Simulation summary

crystal; space group; system; theory; remark; result
the aqueous conversion of [Cu(C2H8N2)2(H2O)2]²⁺ (octahedral, doublet, ligand bound by 4 amine N) to [Cu(C2H8N2)2]²⁺ (square planar, doublet, ligand bound by 4 amine N); -; "balanced by liquid water; ligand, in any protonation state: ethylenediamine"; PBE0-D3(BJ)/SMD//B3LYP-D4 with no outer waters; not checked against measurements; change in standard Gibbs free energy at 25 °C -0.4 kJ/mol
α-cristobalite SiO2(101) surface with 4.9 single silanol groups per nm²; -; "C atom (in a molecule with no bond to the surface; bonded to 2 H, N and C) of intact adsorbed (3-aminopropyl)triethoxysilane, adsorbate coverage of 0.61 per nm²"; r2SCAN ΔSCF on r2SCAN+rVV10 geometries; not checked against measurements; "core-level C 1s binding-energy shift (relative to C bonded to 2 H, N and C in gaseous APTES) 0.55 eV; initial-state part of the C 1s shift (relative to C bonded to 2 H, N and C in gaseous APTES) 1.10 eV; final-state (screening) part of the C 1s shift (relative to C bonded to 2 H, N and C in gaseous APTES) -0.55 eV"
RuSb; Pnma; r2SCAN structure, axes b < a < c; DFT-PBEsol; -; Fermi velocity averaged over the Fermi surface 3.32 ×10⁵ m/s
amorphous Si3N4 with surface densities of 4.3 NH2 and 4.3 NH per nm²; -; "reaction [C4H10O3Si]H* + RuO4 → [C4H10O3Si]ORuO2(OH)* at a full inhibitor layer of butyltrihydroxysilane (bound by Si(nBu)(OH)3 + NH2* → SiC4H11O3* + NH3; 3.4 per nm²), 1.16 nm² supercell, gas pressure 10 Pa"; transition-state theory on HSE06-D3(BJ)//r2SCAN+rVV10; "not checked against measurements; its edge-sharing tetrahedra may be unusually reactive; its electronic state is in doubt; one patch of a glass that a learned potential made; the slab has a lower form; with estimated vibrations"; "Arrhenius activation energy referenced to the adsorbed state at 250 °C 0.69 eV; log10(k/s⁻¹) from the adsorbed state at 250 °C 5.4; decadic logarithm of the reverse reaction rate constant, k in s⁻¹, at 250 °C -10.0; log10 of the reaction probability per surface collision at 250 °C -7.2"
gaseous CHFClI⁺; -; doublet, cation of: chlorofluoroiodomethane; ωB97X-D3(BJ); -; "q_Hirshfeld(C) 0.11 e; q_Hirshfeld(H) 0.11 e; q_Hirshfeld(F) 0.00 e; q_Hirshfeld(Cl) 0.18 e; q_Hirshfeld(I) 0.60 e; net Hirshfeld spin population at the C site 0.01"
BC(a) → B(a) + C(a) bond-breaking step on the Ru(0001) slab; -; -; RPBE//rev-vdW-DF2; -; energy barrier for the surface reaction from the adsorbed initial state 0.93 eV
the reaction CH3CH(CH2)NC(CH2)N* → CH3C(CH2)NC(CH2)N* + H* on Ni/Si-terminated NiSi(111); -; -; RPBE//rev-vdW-DF2; not checked against measurements; energy change of the surface reaction, each species adsorbed on its own 0.20 eV
initially clean bixbyite In2O3(111) after adsorption of 1.7 HBr/nm²; -; 1.78 nm² slab cell; rev-vdW-DF2//r2SCAN+rVV10; -; vacuum-level shift ΔE_vac from the unmodified surface, with the slab-interior potential as reference -0.09 eV
Si; Fd-3m; boron interstitial at the 90° Shockley partial, Burgers vector 1/6⟨112⟩, line along ⟨110⟩, glide plane (111), core structure: glide set, with the single-period reconstruction, one defect per 15.4 Å of line; DFT (r2SCAN); this method missed its lab check; "binding energy to the dislocation (positive = attractive) for a mid-gap Fermi level, charge state 0 at the core and +1 in the bulk 2.10 eV; Eb to the dislocation (q = +1, Eb > 0 attractive) 1.67 eV; Eb to the dislocation (q = 0, Eb > 0 attractive) 2.40 eV; Eb to the dislocation (q = -1, Eb > 0 attractive) 2.58 eV"
amorphous InGaZnO4 of low density (4.75 g/cm³); -; "O atom (bonded to 1 In and 2 Ga; 2.73 Å from the defect) at an O vacancy (charge +2; the missing O was bonded to 3 In and 1 Ga; nearest metals In at 2.0 Å, Ga at 2.2 Å, In at 2.4 Å, In at 2.8 Å and Zn at 3.5 Å)"; HSE06 on r2SCAN geometries; "such values missed their lab check; a learned potential made the glass"; nuclear quadrupole coupling constant C_Q of ¹⁷O 4.26 MHz
gaseous Zn(NEtMe); -; name: (ethylmethylamido)zinc; binary-encounter-Bethe (BEB) theory on Hartree-Fock orbitals with an ωB97M-V threshold; not checked against measurements; "maximum total electron-impact ionization cross section 13.5 Å²; electron kinetic energy at the ionisation cross-section peak (E_peak) 75 eV"
bare Cu(111); -; "reaction [C5H7O2]* + Ta(NMe2)5 → NMe2* + [C5H7O2]Ta(NMe2)4* (Ta(NMe2)5 = pentakis(dimethylamido)tantalum) at a full inhibitor layer of acetylacetone (enol) (bound by Hacac → C5H7O2* + ½ H2; 2.7 per nm²), less one molecule per cell,, 1.48 nm² cell"; optB88-vdW//r2SCAN+rVV10; "not checked against measurements; a product has no bond to the surface, and might desorb"; E(adsorbed products) − E(separated reactants) -2.08 eV